Simulation summary

crystal & symmetry & system & method & remark & result \\
\hline
ordered In0.375Ga0.625N & Pm, no. 6 & - & HISS & - & computed widest gap near the Fermi level 2.619 eV; computed gap between filled and empty levels 2.619 eV \\
ordered MoS0.6Se1.4 & Cm, no. 8 & neutral Mo monovacancy (site 5 of 5), periodic cell with 45 atoms & HISS & doubtful: a hybrid seldom loses a moment, so this one has probably kept a false state from its start & computed widest gap near the Fermi level 0.503 eV; computed gap between filled and empty levels 0.503 eV; net spin moment of the cell 0.000 μB; largest spin moment on one atom 0.420 μB \\
InCd2AgS4 & Cm, no. 8 & - & r2SCAN & - & computed widest gap near the Fermi level 0.587 eV; computed gap between filled and empty levels 0.587 eV \\
Pt2SnHfSe8 & P2/m, no. 10 & - & DD-r2SCANH & - & computed widest gap near the Fermi level 0.856 eV; computed gap between filled and empty levels 0.856 eV \\
AgAuF6 & P312, no. 149 & neutral Ag self-interstitial, periodic cell with 24 atoms & DD-PBE0 & - & computed widest gap near the Fermi level 0.409 eV; computed gap between filled and empty levels 0.000 eV; net spin moment of the cell 1 μB; largest spin moment on one atom 0.209 μB \\
In2GeSiO7 & Cm, no. 8 & - & optB88-vdW & - & computed widest gap near the Fermi level 2.528 eV; computed gap between filled and empty levels 2.528 eV \\
SnSrNa2I6 & R3, no. 146 & - & HISS & - & computed widest gap near the Fermi level 3.963 eV; computed gap between filled and empty levels 3.963 eV \\
Zn2SnSiP4 & I-4 & Pb substituting for Si, 1 in 5 & r2SCAN+rVV10 & - & computed widest gap near the Fermi level 1.483 eV; computed gap between filled and empty levels 1.483 eV \\